formula  case  functional  remark  result
gas-phase reaction Ru(hfac)2(CO)2 → Ru(hfac)2(CO) + CO  hfac: hexafluoroacetylacetonate  a collision-limit estimate on r2SCAN-D4//PBE0-D3(BJ) with Lindemann falloff  not checked against measurements  log10 of an upper bound on the rate constant in s⁻¹ (300 °C, in 100 Pa of N2) -0.4
dissociation of SiH₂Br₂ into SiH₂Br and Br in the gas phase  -  ωB97M-V//ωB97X-D3(BJ)  not checked against measurements  bond dissociation energy at 0 K 3.91 eV